First-principles data

| crystal | functional | remark | ΔE_seg (reference: most stable solute site in bulk Cu, negative = segregation favored) [eV] |
|---|---|---|---|
| gold diffusion along the Σ11 (113)[1-10] symmetric tilt grain boundary in face-centered cubic copper | RPBE | the same calculation in r2SCAN missed its lab check | -0.20 |